crystal, space group, functional, cell volume per atom [A^3/atom]
tetragonal PdRh4Ta5, #123, PBEsol, 15.5
tetragonal Ni2Sb2Y, #129, PBEsol, 18.8
CaCu3Ge4O12, Im-3, HSE06, 9.4
Ba3Sr3ZrO8, C2/m, PBEsol, 18.8
tetragonal BaCaMo2O8, #82, r2SCAN, 14.9
rhombohedral C4Mg3N8Zn, #166, PET-OMat-S (machine-learned potential), 11.1
rhombohedral O3SnZn, #160, r²SCAN+D3(BJ), 12.3
tetragonal Ir2MoNi6Rh6W, #121, MACE-MPA-0 (machine-learned potential), 13.3